When a Si antisite on the Se site in SiSe2 [P2_1/c, no. 14] (at (0.49, 0.19, 0.73) on a 4e lattice site) is calculated with HSE06, the transition level ε(-2/-1) measured from the VBM is 2.68 eV and the transition level ε(-2/-1) measured down from the CBM is 0.56 eV.
When the (100) surface of zinc-blende HgSe [F-43m] (ending in half a plane of Hg over Se) is calculated with r2SCAN+rVV10, the γ_surf is 0.25 J/m2.
We ran r2SCAN on a GaCu2Ba(10-14) slab [R-3m, no. 166] (terminated by Cu over BaGa) and found that its tensile surface stress τ averaged over in-plane directions is 0.5 N/m.
We ran r2SCAN on a neutral Se monovacancy in La2OSeF2 [R-3m, no. 166] (selenium chemical potential at its upper limit) and found that its formation energy E_f is 5.01 eV.
We ran r2SCAN with HSE06 band edges on Cl on O's site in CaAu2O4 [I41/a] and found that its unpaired-electron count n_unp at a net charge of +1 is 0.00, its unpaired-electron count n_unp at a net charge of 0 is 1 and its unpaired-electron count n_unp at a net charge of -1 is 2.
We ran r2SCAN with HSE06 band edges on N on S's site in CuInSiS4 [I-4] and found that its E_ZPL (electron capture, initial charge 0) is 1.59 eV, its lattice relaxation energy for electron capture by the 0 charge state is 0.25 eV, its mean phonon energy of the q → q − 1 electron-capture transition with q = 0 is 60 meV, its lower bound on the electron–phonon coupling strength (Huang–Rhys S) for electron capture at defect charge 0 is 4.2, its classical electron capture barrier ΔE_b (initial charge 0) is 1.75 eV and its emission maximum assuming radiative electron capture by a center of charge 0 is 1.33 eV.
When a MnSrGe(001) slab [P4/nmm, no. 129] (terminated by Sr over Ge, from the bulk band edges) is calculated with r2SCAN, the VBM depth below vacuum is 2.04 eV.
In the lab, Ag2BaGeS4 (I-42m) shows a density of 4.93 g/cm³ (tetragonal, calculated from X-ray cell). We ran r2SCAN on Ag2BaGeS4 [I-42m, no. 121] and found that its E_hull is 0.0 meV/atom, its E_coh per atom is 3.87 eV atom⁻¹ and its theoretical density is 4.85 g cm⁻³.